Simulation summary

When Hf (P63/mmc) is calculated with r²SCAN, the lattice constant a is 3.193 Å and the lattice constant c is 5.037 Å.

We ran HISS on a stack of HfO2/SiO2 on Si(001) (interface 2, the first interface of SiO2 with HfO2) (remark: one small model of the interface; the same calculation in HSE06 missed its lab check) and found that its valence band offset (VBM of amorphous SiO2 less that of amorphous HfO2) is -0.39 eV and its conduction band offset (CBM of amorphous HfO2 less that of amorphous SiO2) is -1.79 eV.

When a Pb substitutional on Hf ($\mathrm{Pb_{Hf}}$) in baddeleyite-type HfO$_{2}$ (net spin 1 μB at charge -1 and 0 μB at charge -2) is calculated with DD-r²SCAN (remark: one charge is never the lowest (negative U)), the transition level above valence band (-1/-2) is 3.53 eV and the transition level below conduction band (-1/-2) is 3.05 eV.

When the reaction TiCl* → Ti* + Cl* on Si-terminated C54-TiSi2(111) precovered with 8.8 Si per nm² (1.36 nm² cell) is calculated with r²SCAN+rVV10//rev-vdW-DF2 (remark: this method puts whole depositions too far uphill), the reaction energy (each species adsorbed separately) is 0.80 eV.

When an In atom (with a share of the trapped electrons; neighbours O at 2.11, 2.15 and 2.20 Å; nearest metal Ga at 2.62 Å; 1.71 Å from the defect) at an O vacancy (charge 0; the missing O was bonded to 2 In and 1 Ga; nearest metals Ga at 1.5 Å, In at 1.7 Å, In at 2.7 Å, Ga at 3.1 Å and Ga at 3.2 Å) in amorphous In-Ga-O with In:Ga = 1:1 is calculated with r²SCAN ΔSCF (remark: not checked against measurements; a learned potential made the glass), the core-level In 3d binding-energy shift (relative to its element's mean in the defect-free film) is -0.01 eV.

We ran LAK on r²SCAN geometries on a Zn atom (neighbours O at 1.95, 2.02, 2.04 and 2.24 Å; H at 1.82 Å; nearest metal In at 2.93 Å; 1.82 Å from the defect) at an O vacancy holding two H (charge 0; as two H on metals; the missing O was bonded to 2 In, 1 Ga and 1 Zn; nearest metals In at 2.1 Å, Zn at 2.2 Å, Ga at 2.3 Å, In at 2.6 Å and Zn at 3.0 Å) in amorphous InGaZnO4 (remark: such values missed their lab check; a learned potential made the glass) and found that its quadrupole coupling C_Q of ⁶⁷Zn is -13.6 MHz and its field-gradient asymmetry η is 0.84.

We ran harmonic transition-state theory on r²SCAN+rVV10//rev-vdW-DF2 on the reaction TiCl4* + AlH2* → AlH2Cl* + TiCl3* on Al-terminated Al3Ti(110) (remark: the same calculation in rev-vdW-DF2 missed its lab check on barriers; may include the slab's own magnetism) and found that its log10 of the forward rate constant in s⁻¹ (200 °C, per site at unit coverages) is 9.9, its log10 of the forward rate constant in s⁻¹ (300 °C, per site at unit coverages) is 10.5, its log10 of the forward rate constant in s⁻¹ (400 °C, per site at unit coverages) is 10.9 and its log10 of the backward rate constant in s⁻¹ (300 °C, per site at unit coverages) is 9.5.

When the sublimation 1/2 Ga2(tBu-dad)2H2(s) → GaC10H21N2(g) (molecular crystal, space group P21/c, 2 formula units per primitive cell, an ordered model of a disordered crystal) is calculated with r²SCAN+rVV10//rev-vdW-DF2 (remark: the same calculation in rev-vdW-DF2 missed its lab check on differences between like compounds), the static sublimation energy (no vibrations) is 134.6 kJ/mol and the sublimation enthalpy at 298 K (estimated as the static energy minus 2RT) is 129.7 kJ/mol.

We ran RPBE//rev-vdW-DF2 on the reaction SiHI2* → SiI2* + H* on Si-terminated TaSi2(10-12) and found that its activation barrier from the adsorbed reactant is 0.21 eV.

When an O atom (bonded to 3 In and 1 Ga; 3.30 Å from the defect) at interstitial H (charge -1; as H on metal; nearest metals Zn at 1.7 Å, Ga at 1.9 Å, Zn at 2.6 Å, Ga at 2.9 Å and In at 3.0 Å) in amorphous In-Ga-Zn-O (In:Ga:Zn = 1:2:1) is calculated with LAK on r²SCAN geometries (remark: such values missed their lab check; a learned potential made the glass; usually not the lowest form at this charge; includes a lasting rearrangement of the glass), the quadrupole coupling C_Q of ¹⁷O is -2.97 MHz.

We ran r²SCAN on H at a vacancy trap on the Sc sublattice of cubic ScAl (Pm-3m) (H next to 2 Al and 3 Sc) (remark: rough, from a coarse k-mesh) and found that its relaxation volume is -8.4 Å³.

We ran HSE06 (partly with r²SCAN force constants) + T-matrix on a Ni interstitial defect ($\mathrm{Ni_{i}}$) in InP (neutral) (remark: not checked against measurements; rough, as an atom is too loosely held to be harmonic) and found that its resonant phonon-scattering frequency is 1.3 THz.

When SnO2 (P42/mnm) with Nb on 3.12% of the Sn sites (8.6×10²⁰ cm⁻³) (periodic array of neutral dopants, at the undoped r2SCAN lattice, no spin-orbit coupling) is calculated with TASK on r²SCAN geometries (remark: the same calculation in HSE06 missed its lab check; dopant states pin the Fermi level, so the carrier count is an estimate), the Fermi level above the valence band edge is 3.223 eV and the rise of the absorption edge is 0.644 eV.

We ran r²SCAN ΔSCF on r²SCAN+rVV10 geometries on a C atom (in C7H9Ru; bonded to 2 H and 2 C) of the adsorbed product of the step O-H* + Ru(EtCp)2 → O-Ru(EtCp)* + EtCpH on hydroxylated (0001) surface of α-Al$_{2}$O$_{3}$ with a bridging OH density of 15.3 nm⁻² (coverage 0.73 per nm²) (remark: its lab check passed, but had no case like this; the product may have lower forms) and found that its core-level C 1s binding energy (from the vacuum level of the adsorbate-free surface, calibrated to one measured line) is 289.42 eV.

We ran HSE06 (relaxed in HSE06) + transition-state theory with r²SCAN prefactors on oxygen vacancy in amorphous indium–gallium–zinc oxide (In:Ga:Zn atomic ratio 10:1:1) (mean over samples) (remark: a learned potential made the glass; not checked against measurements) and found that its log10 of the defect's diffusivity in cm²/s (at 100 °C, Fermi level at the conduction band minimum, with trapping at charge 0) is -19.1, its log10 of the defect's diffusivity in cm²/s (at 200 °C, Fermi level at the conduction band minimum, with trapping at charge 0) is -15.4, its log10 of the defect's diffusivity in cm²/s (at 300 °C, Fermi level at the conduction band minimum, with trapping at charge 0) is -13.1 and its log10 of the defect's diffusivity in cm²/s (at 400 °C, Fermi level at the conduction band minimum, with trapping at charge 0) is -11.4.

We ran B2GP-PLYP-D3(BJ)//ωB97X-D3(BJ) on the gas-phase ion-pair formation e⁻ + Ge(OH)(acac) → Ge(OH)⁺ + acac⁻ + e⁻ (acac: acetylacetonato) (remark: not checked against measurements) and found that its thermochemical threshold energy at 0 K is 8.21 eV.

When the reaction GaCH3(g) + NH2* → NH(GaH(CH3))* (insertion in a surface bond) at a surface Al atom on (0001) surface of AlN, hydrogen-terminated away from the reaction site (H on three top atoms in four, a neighbouring Al bears H, 1.00 nm² cell) is calculated with HSE06-D3(BJ)//r²SCAN+rVV10 (remark: not checked against measurements; an electron probably moves on adsorption; the surface has already gained unpaired spins; the surface rearranged as it relaxed), the adsorption energy before reaction (negative if bound) is -1.09 eV.

When Si–N bond cleavage in the silicon oxynitride cluster model Si(NHSiH$_{3}$)(OSiH$_{3}$)(OH)-NHSiH$_{3}$ by F⁻ in aqueous solution (3 further explicit waters, etchant at 1 mol/L, associative path) is calculated with PBE0-D3(BJ)/SMD//B3LYP-D4 (remark: this method missed its lab check), the Gibbs energy of the product complex relative to the separated reactants (25 °C) is 7.7 kJ/mol.

When the gas-phase formation of SiH$_{2}$INHNH$_{2}$ and HI from SiH$_{2}$I$_{2}$ and N$_{2}$H$_{4}$ by protonolysis is calculated with transition-state theory with Eckart tunneling on ωB97M-V//ωB97X-D3(BJ) (remark: this method missed its lab check on rates), the log10 of the rate constant in cm³ molecule⁻¹ s⁻¹ (100 °C, high-pressure limit) is -15.7, the log10 of the rate constant in cm³ molecule⁻¹ s⁻¹ (200 °C, high-pressure limit) is -15.4, the log10 of the rate constant in cm³ molecule⁻¹ s⁻¹ (300 °C, high-pressure limit) is -15.3 and the log10 of the rate constant in cm³ molecule⁻¹ s⁻¹ (400 °C, high-pressure limit) is -15.1.

When the reaction MoO2Cl2 → MoO2Cl* + Cl* at a full inhibitor layer of ethanol (bound by EtOH → C2H5O* + ½ H2; 5.7 per nm²), less one molecule per cell, on clean Ru(0001) (1.57 nm² cell) is calculated with r²SCAN+rVV10 (remark: not checked against measurements; the inhibitors move aside, over an unknown barrier), the reaction energy (from the separated reactants to the adsorbed products) is -3.18 eV.

We ran BEEF-vdW on rescaled rev-vdW-DF2 geometries on Ti_Si in PtSi(011) (Si termination, depth 3.1 Å) (axes b < a < c) (remark: the same calculation in rev-vdW-DF2 missed its lab check on pure metals) and found that its substitution energy (Ti taken from solid Ti, Si returned to solid Si) is 0.02 eV and its segregation energy (from the like site 5.1 Å deep, negative if this site is favored) is -0.29 eV.

When a single molybdenum adatom on iridium (111) subjected to 3% in-plane biaxial compression is calculated with transition-state theory on PBEsol with r²SCAN+rVV10's prefactor (remark: not checked against measurements), the rate per path of hopping in the easiest direction (25 °C) is 49000 s⁻¹, the rate per path of hopping in the easiest direction (100 °C) is 1.9e+06 s⁻¹, the rate per path of hopping in the easiest direction (250 °C) is 1.2e+08 s⁻¹ and the rate per path of hopping in the easiest direction (400 °C) is 1.2e+09 s⁻¹.

When polar orthorhombic (Pca21) ZrO2 with uncompensated vacancies on 1.56% of the O sites ((111) film at -2% biaxial strain, Zr32O63 cell, single domain, axis 1 the long one and 3 along the polarization as counted from fluorite) is calculated with r²SCAN+rVV10, the clamped-ion piezoelectric constant e33 is 0.67 C/m², the internal-strain part of the piezoelectric constant e33 is -3.10 C/m² and the clamped-ion elastic constant C33 is 431 GPa.

When the aqueous cleavage of the B-O bond of B(OH)2-OSi(OH)3 (a cluster model of borosilicate glass) by H3PO4 (3 further explicit waters, etchant at 1 mol/L, an alternative to the lowest path found, associative path) is calculated with DLPNO-CCSD(T)/CBS//B3LYP-D4 plus ωB97M-V/SMD solvation (remark: this method missed its lab check), the Gibbs energy barrier at 25 °C (largest rise from the reactants or any minimum reached first) is 62.5 kJ/mol.

We ran rev-vdW-DF2 on subsurface interstitial C under the Si-terminated NbSi2(10-12) surface (1.0 C atoms/nm², most stable site 2.15 to 4.3 Å deep) (remark: this method missed its lab check on pure metals) and found that its absorption energy (C taken from gaseous CH4 minus 2 H2, negative if exothermic) is 3.41 eV and its energy relative to C on the surface is 1.65 eV.

When the removal of one bromine atom from an isolated SiHBr$_{3}$ molecule to leave SiHBr$_{2}$ is calculated with r²SCAN-D4//ωB97X-D3(BJ) (remark: not checked against measurements), the bond dissociation energy at 0 K is 3.79 eV.

We ran scalar-relativistic CCSD(T) on an isolated pair of neutral N and Ag atoms (lowest electronic state found, relative to the separate atoms) (remark: not checked against measurements) and found that its interaction energy (0.15 Å apart) is 10783.1 eV, its interaction energy (0.2 Å apart) is 6313.1 eV, its interaction energy (0.25 Å apart) is 3941.0 eV, its interaction energy (0.3 Å apart) is 2572.9 eV, its interaction energy (0.35 Å apart) is 1756.6 eV and its interaction energy (0.4 Å apart) is 1250.0 eV.

When the etch step (*O)SiF3 + HBr(g) → *OH + SiBrF3(g) (HBr breaking the last Si-O back bond; once the site has reacted with 2 HF) on amorphous SiO$_{2}$ with a surface OH density of 4.1 nm⁻² (at the Si that starts bonded to F at 1.56, F at 1.57, F at 1.57 and O at 1.60 Å, whose 1.60 Å bond breaks, 1.45 nm² cell) is calculated with transition-state theory on HSE06-D3(BJ)//r²SCAN+rVV10 with a ωB97M-V cluster correction (remark: r2SCAN+rVV10 missed its lab check on barriers; a lower path may exist; one patch of a glass that a learned potential made; one site of one small amorphous model; the surface is metastable, as it has a lower form), the log10 of the rate of crossing the barrier in s⁻¹ (from the gas at 1 Torr, per free site, 25 °C) is -15.2, the log10 of the rate of crossing the barrier in s⁻¹ (from the gas at 1 Torr, per free site, 250 °C) is -7.9, the log10 of the rate of crossing the barrier in s⁻¹ (from the gas at 1 Torr, per free site, 600 °C) is -3.9, the log10 of the rate constant of crossing the barrier in s⁻¹ (from the adsorbed state, 25 °C) is -11.4, the log10 of the rate constant of crossing the barrier in s⁻¹ (from the adsorbed state, 250 °C) is -1.5 and the log10 of the rate constant of crossing the barrier in s⁻¹ (from the adsorbed state, 600 °C) is 3.7.

We ran transition-state theory on rev-vdW-DF2//r²SCAN+rVV10 on MoO2Cl2 adsorbed on a full inhibitor layer of HCOOH (bound by HCOOH + NH2* → CHO2* + NH3; 4.3 per nm²), less one molecule per cell, on a-Si$_{3}$N$_{4}$ slab terminated by NH$_{2}$ (4.3 nm⁻²) and NH (4.3 nm⁻²) (1.16 nm² cell, gas at 10 Pa) (remark: not checked against measurements; one patch of a glass that a learned potential made; the slab has a lower form; with estimated vibrations) and found that its log10 of the equilibrium fractional coverage by the intact molecule, ignoring reactions (400 °C) is -6.0.

When the gas-phase reaction GaEt3(NH3) → GaEt3 + NH3 is calculated with a collision-limit estimate on ωB97M(2)//PBE0-D3(BJ) (remark: not checked against measurements), the log10 of an upper bound on the high-pressure rate constant in s⁻¹ (200 °C) is 9.5, the log10 of an upper bound on the high-pressure rate constant in s⁻¹ (300 °C) is 10.8 and the log10 of an upper bound on the high-pressure rate constant in s⁻¹ (400 °C) is 11.7.

We ran r²SCAN on polar o-HfO$_{2}$ with 6.25% of the cations replaced by Sc and 1.56% of the O sites left vacant as compensation (stress-free, one quasi-random Hf30Sc2O63 cell, uniform polarization reversal with oxygen crossing the cation planes, through Pbcm) (remark: not checked against measurements) and found that its switching barrier is 177.5 meV per formula unit, its energy of the reversed state relative to the start, with the dopants left in place is 1.8 meV per formula unit and its spontaneous polarization (half the charge switched along c) is 68.5 μC/cm².

When the conversion of an adsorbed C6 ring into an adsorbed C6 chain on the Al termination of RuAl(100) (chain-C6: a chain of bare carbon atoms, ring-C6: a ring of bare carbon atoms) is calculated with RPBE//rev-vdW-DF2 (remark: not checked against measurements), the reaction energy (each species adsorbed separately) is -2.04 eV.